{"compound": "the reaction CNH* → NH* + C* on Mo(111)", "method": "harmonic transition-state theory on r2SCAN+rVV10//rev-vdW-DF2", "remark": "the same calculation in rev-vdW-DF2 missed its lab check on barriers", "log10 of the forward rate constant in s⁻¹ (200 °C)": 6.7, "log10 of the forward rate constant in s⁻¹ (300 °C)": 7.8, "log10 of the forward rate constant in s⁻¹ (400 °C)": 8.6, "log10 of the backward rate constant in s⁻¹ (300 °C, per site at unit coverages)": 3.4}
{"compound": "reaction Ru(tmm)(CO)3* → Ru(tmm)(CO)2* + CO* on Ru(0001) precovered with 3.1 tmm per nm²", "system": "1.59 nm² cell, tmm: trimethylenemethane", "method": "harmonic transition-state theory on r2SCAN+rVV10//rev-vdW-DF2", "remark": "the same calculation in rev-vdW-DF2 missed its lab check on clean surfaces' barriers; getting through the layer probably has a higher barrier; may be too fast, as any rise to the separated fragments isn't counted", "log10 of the forward rate constant in s⁻¹ (200 °C)": 4.9, "log10 of the forward rate constant in s⁻¹ (300 °C)": 5.7, "log10 of the forward rate constant in s⁻¹ (400 °C)": 6.3, "log10 of the reaction probability per collision from the gas (300 °C, if the layer doesn't block it)": -6.7}
{"compound": "the reaction CH2CHC(O)CHCC* → CHCHC(O)CHCC* + H* on Rh(211)", "method": "harmonic transition-state theory on optB88-vdW//rev-vdW-DF2", "remark": "the same calculation in rev-vdW-DF2 missed its lab check on barriers", "log10 of the forward rate constant in s⁻¹ (200 °C)": 8.5, "log10 of the forward rate constant in s⁻¹ (300 °C)": 9.3, "log10 of the forward rate constant in s⁻¹ (400 °C)": 9.8, "log10 of the backward rate constant in s⁻¹ (300 °C, per site at unit coverages)": 9.3}